DFT results

Q: What does SevenNet-l3i5 (machine-learned potential) give for neutral Vac_Ti (site 1 of 3) in Zr2Ti3NbN6 (space group Pmm2) (48-atom cell, from the pure elements)?
A: The formation energy is 2.64 eV.

Q: What does SevenNet-0 (machine-learned potential) give for the (110) facet of MgYAuAg (space group F-43m) (9.7 Å film)?
A: The surface energy σ is 0.76 J/m².

Q: What does DFT-LDA give for the (001) surface of MgSe2 (space group C2/m) (9.7 Å film)?
A: The E_vac − E_CBM is 4.80 eV.

Q: What does DFT (r2SCAN) give for a neutral Al-on-Ga antisite in PtGaAl4 (space group Fddd) (24-atom cell)?
A: The avg. 1NN radial relaxation around the defect (+ outward, − inward) is 0.019 Å and the maximum change in position of a host atom is 0.020 Å.

Q: What does DFT (r2SCAN) give for Sb_Pd in L12 PdCu3 (1 in 8)?
A: The substitution energy is 0.58 eV.

Q: What does DFT (PBEsol) give for the (10-10) surface of BaNiGa2 (space group R-3m) (7.2 Å film)?
A: The work function is 3.37 eV.

Task: estimate the DFT (PBEsol) result for the (11-20) facet of NaFeO6I (space group P312) (5.0 Å film).
Answer: E_vac − E_CBM 5.93 eV

Task: estimate the r2SCAN+rVV10 result for P_O (site 2 of 4) in SrBi2O4 (space group C2/m) (1 in 16).
Answer: average distance from the dopant site to its nearest neighbor 2.522 Å and ΔV_atom/V_atom 10.66 %